First-principles data

1. low-density amorphous structure of InGaZnO₄ at 5.53 grams per cubic centimetre, O atom (neighbours Ga at 1.82 Å (which has 4 O), In at 2.04 Å (5 O), In at 2.26 Å (4 O); 3.21 Å from the defect) at an O vacancy (charge 0; the missing O was bonded to 2 In and 1 Ga; nearest metals In at 1.9 Å, In at 2.0 Å, Ga at 2.9 Å, Zn at 3.9 Å and Zn at 4.0 Å): LAK on r²SCAN geometries (remark: such values missed their lab check; a learned potential made the glass) quadrupole coupling C_Q of ¹⁷O 3.81 MHz, field-gradient asymmetry η 0.25